Simulation summary

Compound  System  Method  Remark  Stable charge state at the Si CBM [e]
Si vacancy near the interface of SiO2 on Si(001) under 1.5% biaxial tension  2.1 Å into the Si from interface 1, at a site bonded to 4 Si  HSE06  one site in one model; shallow levels aren't counted; the defect moves or rebonds away from this site; includes a wider rearrangement of the stack; its rebonding leaves an atom further out short of a bond  -1